r2SCAN gives wurtzite AlN with 2.08% Si on the cation sublattice and 2.08% C on the anion sublattice (unstressed, disorder represented by a single Al₄₇SiCN₄₇ quasirandom cell) (remark: the same calculation in r2SCAN+rVV10 missed its lab check) an ion-clamped dielectric constant perpendicular to c of 4.22 and an ε∞ (E ∥ c) of 4.42.
PBEsol + Boltzmann transport with a constant mean free path predicts that CoTaB₂ (space group Pnma) (geometry optimized at the r²SCAN level, axis convention b < a < c) (remark: not checked against measurements) has a [ρ(B) − ρ(0)]/ρ(0) (orbital, B ⊥ J, mean of three axes, Bλ = 100 T nm) of 2.8 %, a [ρ(B) − ρ(0)]/ρ(0) (orbital, B ⊥ J, mean of three axes, Bλ = 1000 T nm) of 83 %, a longitudinal orbital magnetoresistance Δρ/ρ at Bℓ = 100 T nm, averaged over three axes of 0.87 % and a longitudinal orbital magnetoresistance Δρ/ρ at Bℓ = 1000 T nm, averaged over three axes of 16 %.
RPBE//r2SCAN+rVV10 predicts that the etch step *TiF2 + *O + HF(g) + HF(g) → *TiF2-F + *O-H + HF(g) (HF splitting its H-F bond over TiF2 and O, with a second HF as the proton's relay) on fluorinated rutile TiO₂(110) (5.2 terminal F/nm², 5.2 bridging F/nm²) (initial bond lengths of one Ti at the site: Ti–O 1.86, 1.90, 1.90, 2.02 Å and Ti–F 1.97, 1.97 Å, 1.15 nm² cell) (remark: not checked against measurements; other bonds change too; sensitive to the slab's thickness; the surface is metastable, as it has a lower form) has a lowest reaction energy found among the sites, separated reactants to separated products of -1.22 eV.
optB88-vdW//rev-vdW-DF2 predicts that the reaction Ti(N(CH3)2)2Cl* → Ti(N(CH3)2)Cl* + N(CH3)2* on Si-terminated C49-TiSi2(021) (axes a < c < b) (remark: this method puts whole depositions too far uphill) has a reaction energy relative to isolated adsorbed species, without coadsorbate interactions of -0.48 eV.
DD-RSH-CAM predicts that Nb on In's site in zinc-blende InP (space group F-43m) (remark: a charge may not be stable) has a highest stable charge q of 2 e.
RPBE//rev-vdW-DF2 predicts that the reaction Ru(PhEt)(chd)* + O* → Ru(cyclo[C(CHCH3)CHCHCHCHCH])(chd)* + OH* on Ru(0001) precovered with 5.0 O per nm² (1.59 nm² cell, PhEt: ethylbenzene, chd: 1,3-cyclohexadiene) (remark: the clean surface's cell may differ in width) has a coverage-induced shift of the transition-state energy from its clean-surface value, both relative to the gas phase of 0.70 eV.
r2SCAN gives an Re atom dissolved interstitially in amorphous Ta₂N (largest-void insertion with ionic relaxation, mean of the per-site values) (remark: a learned potential made the glass) a q_Bader(Re) at the lowest-barrier saddle point of -0.64 e, a volume assigned to rhenium by Bader partitioning at the transition state of the lowest-activation-energy hop of 19.8 Å3, an on-site magnetic moment of rhenium at the saddle point of the lowest-activation-energy hop of 0.0 μ_B and a nearest-neighbor distance of Re at the saddle point of the lowest-barrier hop of 2.14 Å.
r2SCAN ΔSCF on r2SCAN+rVV10 geometries gives an O atom (in C6H19GaHfN3O2; bonded to Ga and Hf) of the adsorbed product of the step Ga-O-H* + Hf(NMe2)4 → Ga-O-Hf(NMe2)3* + HNMe2 (earlier: GaMe3 binds at O-H and loses Me as CH4, then H2O replaces the grafted group's Me with OH, releasing CH4 (twice)) on α-cristobalite SiO2(101) with 4.9 single silanols per nm² (coverage 0.61 per nm²) (remark: not checked against measurements; the product may have lower forms) an O 1s chemical shift referenced to the oxygen atom bonded to 2 H in the free H₂O molecule of -3.85 eV, an O 1s CLS in the initial-state approximation, relative to O bonded to 2 H in an isolated H₂O molecule of -0.30 eV and an O 1s BE shift due to final-state effects, referenced to O with 2 bonded H neighbors in H₂O vapor of -3.55 eV.
r2SCAN+rVV10 gives a free-standing (01-11) film of 6 cation layers cut from hexagonal (P-3m1) La2O3 (indexed on a 3.9 × 3.9 × 6.1 Å cell, 2×1 cell, with 3 HCl taken up on each face per 55 Å² cell) (remark: not checked against measurements; sensitive to the arrangement of H) a cation layer 1–2 spacing change vs. bulk (layer 1 on the higher-E_vac side) of 1.6 %, a cation layer 2–3 spacing change vs. bulk (layer 1 on the higher-E_vac side) of 1.7 %, a cation layer 3–4 spacing change vs. bulk (layer 1 on the higher-E_vac side) of -0.5 %, a cation layer 4–5 spacing change vs. bulk (layer 1 on the higher-E_vac side) of 1.7 % and a cation layer 5–6 spacing change vs. bulk (layer 1 on the higher-E_vac side) of 1.8 %.
r2SCAN predicts that carborundum (space group P6₃mc) (4H polytype, (10-10) biaxial tension, equal in-plane strains, zero stress normal to the plane) (remark: past the first instability in r2SCAN) has a relative volume change at 16% biaxial strain of 30.4 %, a relative volume change at 18% biaxial strain of 34.5 %, a relative volume change at 20% biaxial strain of 38.6 %, a relative volume change at 22% biaxial strain of 42.6 % and a relative volume change at 24% biaxial strain of 46.6 %.
LAK on r2SCAN geometries gives an H atom (neighbours In at 1.74 Å (which has 4 O); nearest O at 2.53 and 2.82 Å) at interstitial H (charge -1; as H on metal; nearest metals In at 1.7 Å, Ga at 2.9 Å, In at 3.0 Å, In at 3.4 Å and In at 3.4 Å) in amorphous In-Ga-Zn oxide (In:Ga:Zn = 3:1:2) (remark: such values missed their lab check, which had only other elements; a learned potential made the glass; usually not the lowest form at this charge) a quadrupolar coupling C_Q(²H) of 0.062 MHz and a quadrupolar asymmetry parameter ηQ of 0.07.
PBE0-D3(BJ)//ωB97X-D3(BJ) gives the homogeneous gas-phase silylation step Ta(CH₃)₃Cl₂ + SiH₄ → Ta(SiH₃)(CH₃)₂Cl₂ + CH₄ (remark: not checked against measurements) an activation enthalpy at 298 K relative to the separated reactants on the singlet surface of 101.7 kJ/mol.